Calculated properties

Compound; Space group; System; Functional; Result
Ge2 Ni4 Si2 Ti3; #12; substitutional Zn on the Ni site (Zn(Ni)), 1 out of 12; r²SCAN+rVV10; theoretical E_gap (HOMO-LUMO) 0.000 eV
rutile titanium dioxide; #136; substitutional Re on the Ti site (Re(Ti)), 1 out of 16; HSE; "theoretical E_gap (HOMO-LUMO) 1.739 eV; cell spin magnetic moment 3 μ_B; highest spin moment of any atom 1.663 μ_B"
Al1 As2 In6 Sb5; #8; neutral vacancy on the In sublattice (V(In)) (site 3 of 6), 42-site supercell; vdW-DF2; theoretical E_gap (HOMO-LUMO) 0.000 eV
Ba1 N2 Ti1; #129; neutral interstitial H (H(i)), 32-site supercell; DD-RSH-CAM; theoretical E_gap (HOMO-LUMO) 0.000 eV